First-principles data

## Cs2OsCl6 in Fm-3m, (111) surface, 11.7 Å film
AM05 results
magnetization M: 0.2 Bohr magnetons per atom